Calculated properties

NiSbTe4 (space group P2/m), (010) plane strained biaxially by +1.6%, remaining dimensions unchanged by SCAN → electronic density of states near the Fermi level (within about 0.2 eV) 0.569 states/eV per atom
WTiSi4 (space group Amm2) by SCAN → electronic density of states near the Fermi level (within about 0.2 eV) 0.468 states/eV per atom
Zn3Li (space group I4/mmm), keeping the LiCu3 lattice by PBE → electronic density of states near the Fermi level (within about 0.2 eV) 0.233 states/eV per atom, mean Fermi velocity ⟨vF⟩ 11.28 10⁵ m/s
CdNiY2Mg (space group Cmmm), keeping the MgY2NiCu lattice by PBEsol → electronic density of states near the Fermi level (within about 0.2 eV) 0.891 states/eV per atom
eta-Hf3N2 (space group R-3m), [0001] axis strained uniaxially by +1% by PBE → electronic density of states near the Fermi level (within about 0.2 eV) 0.322 states/eV per atom, total energy per atom referenced to zero strain 1.433 meV per atom, stress along the uniaxial loading direction (positive for tension) 3.244 GPa
Sc2Hf5ZrN2 (space group Amm2), -2.25% biaxial strain in the (100) plane, other dimensions held by PBE → electronic density of states near the Fermi level (within about 0.2 eV) 0.637 states/eV per atom, total energy per atom referenced to zero strain 18.95 meV per atom, average of the two in-plane principal stresses (tension taken as positive) -7.649 GPa
Ta6GeSi (space group Pm-3) by LDA → electronic density of states near the Fermi level (within about 0.2 eV) 1.087 states/eV per atom
rock-salt NbC (space group Fm-3m) by WC → electronic density of states near the Fermi level (within about 0.2 eV) 0.361 states/eV per atom, mean Fermi velocity ⟨vF⟩ 8.188 10⁵ m/s
Zn2N (space group R-3m) by optB88-vdW → electronic density of states near the Fermi level (within about 0.2 eV) 0.294 states/eV per atom, mean Fermi velocity ⟨vF⟩ 6.561 10⁵ m/s
ZnNi3C (space group Pm-3m) by WC → electronic density of states near the Fermi level (within about 0.2 eV) 0.831 states/eV per atom
Nb2CaBaO6 (space group P4/mmm) by LAK (remark: doubtful) → electronic density of states near the Fermi level (within about 0.2 eV) 0.257 states/eV per atom
HfTa2NbSi4 (space group Pmm2) by PBE → electronic density of states near the Fermi level (within about 0.2 eV) 0.430 states/eV per atom